DFT results

One CO molecule in amorphous SiCN:H dielectric whose H atomic fraction is 39% (represented by Si<sub>36</sub>N<sub>22</sub>C<sub>28</sub>H<sub>54</sub>) (deepest energy well in a single cell, centered 2.4 Å from the closest atom of the undisturbed matrix, with a closest contact of 2.45 Å between C and H) was studied in r2SCAN on r2SCAN+rVV10 geometries (remark: not checked against measurements; the glass is a bond-switching model; for the intact gas, which may also react with the glass), where its solution energy E<sub>sol</sub> (gas-phase reference, negative = bound) equals 0.07 eV. interstitially incorporated Ru in amorphous GeSe<sub>2</sub> (charge state 0, averaged over the lowest-energy site in each cell) was studied in DD-PBE0 on r2SCAN geometries (remark: not checked against measurements; a learned potential made the glass; the guest binds to a flaw of the glass in some cells), where its solution energy with a gas-phase Ru atom as reference equals -6.20 eV. One Xe atom in hybrid organosilica glass (SiCOH) with CH<sub>2</sub> substituted for one in four bridging oxygens (simulation cell Si<sub>32</sub>C<sub>16</sub>O<sub>48</sub>H<sub>32</sub>) (deepest energy well in a single cell, centered 3.44 Å from the closest atom of the undisturbed matrix, with a closest contact of 3.46 Å between Xe and H) was studied in r2SCAN+rVV10 (remark: not checked against measurements; the glass is a bond-switching model), where its solution energy E<sub>sol</sub> (gas-phase reference, negative = bound) equals -0.37 eV and its ZPE correction to the solution energy equals 0.00 eV. A Pt<sub>Si</sub> center in Si<sub>3</sub>Ti<sub>5</sub> [P6<sub>3</sub>/mcm, hexagonal] was studied in PBEsol on r2SCAN geometries (remark: not checked against measurements; a lower electronic state may exist), where its Pt impurity formation energy, referenced to bulk Pt and bulk Si equals 0.65 eV. A Mn<sub>Si</sub> center in NiSi [Pnma, orthorhombic] was studied in optB86b-vdW on r2SCAN geometries (remark: not checked against measurements), where its Mn impurity formation energy, referenced to bulk Mn and bulk Si equals 1.36 eV. A F<sub>i</sub> center in AlNi<sub>3</sub> [Pm-3m, cubic] (ground-state configuration, F adjacent to 1 Al and 3 Ni, for HF reacting to give dissolved F and free H<sub>2</sub>) was studied in RPBE on rescaled r2SCAN geometries (remark: not checked against measurements; run without spin, though r2SCAN would give the crystal moments), where its solution energy E<sub>sol</sub> excluding zero-point energy equals 3.76 eV and its dissolution energy with r2SCAN zero-point correction equals 3.74 eV. Within RPBE on r2SCAN geometries, a La<sub>Al</sub> center in Al<sub>3</sub>Sc [Pm-3m, cubic] (rich limits from the elemental reference phases or the onset of spontaneous vacancy formation, neglecting secondary compound phases) (remark: not checked against measurements) is found to have a dissolution energy of La from bulk La (Al-rich) of 2.73 eV and a dissolution energy of La from bulk La (Sc-rich) of 2.15 eV. Within r2SCAN+rVV10 on rescaled r2SCAN geometries, one F atom captured by the N monovacancy in NTi<sub>2</sub> [P4<sub>2</sub>/mnm, tetragonal] (fluorine absorbed from gaseous F<sub>2</sub> at a site bordered by 6 Ti, counting the cost of creating the vacancy by moving one N to its elemental phase) (remark: not checked against measurements) is found to have a solution energy E<sub>sol</sub> excluding zero-point energy of 0.96 eV and a dissolution energy with r2SCAN zero-point correction of 1.00 eV. Within r2SCAN, interstitially incorporated Ni in amorphous Ni<sub>50</sub>Zr<sub>50</sub> (initial guess: largest voids, structure relaxed, mean across sites) (remark: not checked against measurements; a learned potential made the glass) is found to have an incorporation energy with respect to bulk Ni of -0.40 eV. Within r2SCAN, a Ta<sub>Cu</sub> center in Al<sub>2</sub>Cu [I4/mcm, tetragonal] (rich limits from the elemental reference phases or the onset of spontaneous vacancy formation, neglecting secondary compound phases) (remark: not checked against measurements) is found to have a dissolution energy of Ta from bulk Ta (Cu-rich) of 2.17 eV and a dissolution energy of Ta from bulk Ta (Al-rich) of 1.69 eV. One Ar atom in Nb<sub>2</sub>O<sub>5</sub> in the amorphous state (deepest energy well in a single cell, centered 2.73 Å from the closest atom of the undisturbed matrix, with a closest contact of 2.88 Å between Ar and O) was studied in r2SCAN on r2SCAN+rVV10 geometries (remark: not checked against measurements; a learned potential made the glass), where its solution energy E<sub>sol</sub> (gas-phase reference, negative = bound) equals 0.35 eV. One Ne atom in amorphous TiO2 (at one cell's lowest site, centred 2.39 Å from the nearest atom of the undisturbed glass, closest contact Ne to O 2.51 Å) was studied in r2SCAN+rVV10 (remark: not checked against measurements; a learned potential made the glass), where its solution energy E<sub>sol</sub> (gas-phase reference, negative = bound) equals 0.16 eV and its ZPE correction to the solution energy equals 0.03 eV.